{"compound": "clean (-111)-oriented monoclinic ZrO2 surface", "system": "O atom (in C12H10Co2O6; bonded to C, and to Zr of the surface; O-C 1.24 Å, O-surface Zr 2.22 Å) of reacted dicobalt hexacarbonyl tert-butylacetylene (rearranged), coverage 0.75 per nm²", "method": "PBEsol ΔSCF on r2SCAN+rVV10 geometries", "remark": "not checked against measurements; other products may be lower", "core-level O 1s binding-energy shift (relative to O bonded to C in gaseous CCTBA) [eV]": -2.54}